According to AM05, a neutral Ca vacancy defect (Vac_Ca) in Ca3NTe (space group Pm-3m) (40-atom cell, from the pure elements) (remark: doubtful: it includes the strain energy of another functional's geometry) has an E_f of 0.3 eV.
At the PET-OMat-S+D3(BJ) (machine-learned potential) level, a neutral In vacancy defect (Vac_In) (site 1 of 4) in In4AlP2As3 (space group Cm) (30-atom cell, from the pure elements) (remark: doubtful: this method may have relaxed the cell to another structure than the given one) shows an E_f of 3.7 eV.